Computed values

formula; symmetry; case; functional; remark; ionization potential (IP) [eV]; lab value
ordered Hf0.5Zr0.5O2 (010) surface; P2_1/m, #11; 7.1 Å film; HSE06@PBE; -; 7.01; -
BN; P-6m2, #187; two-dimensional crystal, 3 layers; rev-vdW-DF2; -; 5.95; -
stishovite (SiO2); -; (100)-oriented surface, 4.2 Å film; GGA-PBEsol; -; 8.90; SiO2 (amorphous): ionisation energy 9.4 eV
PbMgO3 (11-20) surface; R3c, #161; 8.1 Å film; LDA; -; 7.13; -
ordered Hf0.75Zr0.25SSe; P3m1, #156; two-dimensional crystal, 1 layer; PBE+D3(BJ); -; 5.75; -
SnSi2Ge3; I-4m2; (100) surface, 8.1 Å film, hydrogen-capped; GGA-PBE; -; 4.37; -
SnGe; Pmm2; (100) surface, 6.6 Å film, hydrogen-capped; GGA-PBE; -; 4.65; -
Li3AlGa2S3Se3; Cm; (010) surface, 11.0 Å film; GGA-PBEsol; -; 5.72; -
WSSe; P-3m1, #164; two-dimensional crystal, 1 layer; vdW-DF-cx; doubtful; 5.18; -
MoSe2; -; two-dimensional crystal; GGA-PBEsol; -; 5.38; -
B1 AgCl (001) surface; -; 10.9 Å film; GGA-PBE; -; 5.56; AgCl (Fm-3m): ionisation energy 6 eV (photoemission threshold)
Sb2Se2Te; R3m, #160; two-dimensional crystal, 3 layers; LDA; doubtful; 4.66; -
Lu2Si2O7; C2/m; (110) surface, 10.6 Å film; PW91; -; 6.55; -
Ge2SbAuTe5 (11-20) surface; P3m1, #156; 4.2 Å film; GGA-PBEsol; -; 4.34; -
diamond-cubic Ge; Fd-3m; (111) surface, 16.6 Å film, hydrogen-capped; GGA-PBE; -; 4.43; -
MgO; -; thin film exposing the (001) face, about 8 Å thick; GGA-PBE; -; 5.22; -